Calculated properties

Compound & Case & Method & Remark & Layer-resolved hole fraction (layer 1 from the bottom, nh = 3×10¹³ cm⁻²) & Layer-resolved hole fraction (layer 2 from the bottom, nh = 3×10¹³ cm⁻²) & Layer-resolved hole fraction (layer 3 from the bottom, nh = 3×10¹³ cm⁻²) & Layer-resolved hole fraction (layer 1 from the bottom, nh = 1×10¹³ cm⁻²) & Layer-resolved hole fraction (layer 2 from the bottom, nh = 1×10¹³ cm⁻²) & Layer-resolved hole fraction (layer 3 from the bottom, nh = 1×10¹³ cm⁻²) \\
\hline
3-layer stack of InSe in AbbA BccB AbbA stacking & registry given bottom first, anions in caps, symmetric dual-gate FET doping, electronic T = 300 K, frozen ions & r2SCAN+rVV10 & not checked against measurements & 0.29 & 0.43 & 0.29 & 0.27 & 0.47 & 0.27 \\